First-principles data

formula & symmetry & case & theory & remark & result \\
\hline
Ca- and Nb-codoped o-ZrO$_{2}$ (Pca2₁), Ca at 6.25% and Nb at 12.5% of the cation sublattice & - & stress-free, one Zr$_{26}$Nb$_{4}$Ca$_{2}$O$_{64}$ SQS, most favourable unconstrained ferroelectric reversal path identified in a cell of 32 f.u. & r2SCAN & not checked against measurements & transition-state energy for polarization switching, relative to the initial polar state 19.5 meV per formula unit \\
reaction CN* → C* + N* on Sc/Si-terminated ScSi(010) (axes c < a < b) & - & - & harmonic transition-state theory on RPBE//rev-vdW-DF2 & - & decadic logarithm of the forward rate coefficient in s⁻¹ at 200 °C -11.3; decadic logarithm of the forward rate coefficient in s⁻¹ at 300 °C -7.2; decadic logarithm of the forward rate coefficient in s⁻¹ at 400 °C -4.3 \\
the aqueous cleavage of the Si-Si bond of SiH(OH)2-SiH3 (a cluster model of silicon) by OH⁻ with N(CH3)4⁺ & - & 3 further explicit waters, etchant at 1 mol/L, its parts already together, associative path & ωB97M-V/SMD//B3LYP-D4 & this method missed its lab check; no saddle was found, so a constrained structure stands in for it & electronic energy of the first transition state (Si-O bond formation) relative to the separated reactants -50.5 kJ/mol \\
O out-diffusion at the stepped Rh(211) surface & - & 5.6 oxygen adatoms per square nanometer (4 per cell), all left on the surface but the most weakly bound, which reaches its best buried site no deeper than 2.15 Å from its best site 2.15 to 4.3 Å down & BEEF-vdW + harmonic transition-state theory on rescaled rev-vdW-DF2 geometries and vibrations & not checked against measurements & decimal logarithm of the rate constant k in reciprocal seconds at 200 °C 2.7; decimal logarithm of the rate constant k in reciprocal seconds at 300 °C 4.6; decimal logarithm of the rate constant k in reciprocal seconds at 400 °C 5.8 \\
O penetration into CoSi(100) (Co/Si termination) & - & θ_O = 10.3 nm⁻² (8 atoms/cell), least-bound adatom, IS: lowest on-surface minimum, FS: lowest subsurface minimum at depth ≤ 2.15 Å, rest of the adlayer still adsorbed & rev-vdW-DF2 & not checked against measurements; metastable, as a structure with a displaced host atom lies lower; the highest saddle may be that of a move along the surface; the saddle leads to a state with another adatom moved & overall energy barrier without zero-point correction 1.47 eV; zero-point energy (ZPE) contribution to the activation barrier -0.04 eV; rate prefactor ν at 300 °C 9.9e+12 s⁻¹ \\
amorphous Ga-Zn oxide (Ga:Zn = 2:1) & - & Ga atom (bonded to 4 O at 1.84 to 1.89 Å) (the higher in coupling of 2 such), defect-free, quenched sample 5 & r2SCAN with semicore states & such values missed their lab check; a learned potential made the glass & NQCC C_Q for Ga-71 -13.7 MHz \\
reaction Al(EtCp)(CH3)2* → Al(EtCp)(CH3)* + CH3* on Al/Ni-terminated NiAl(110) & - & - & optB88-vdW//rev-vdW-DF2 & the same calculation in rev-vdW-DF2 missed its lab check; an adsorbate's ring lies on the surface, and has nearly left its metal; the top lies below the separated reactants or products & barrier height from the adsorbed reactant to the transition state -0.04 eV \\
vanadium trialuminide & No. 139 & tI8 D0₂₂, stretched along [001] under uniaxial stress & PBEsol & not checked against measurements; in r2SCAN an instability sets in before the peak & engineering tensile strain at peak stress 25 % \\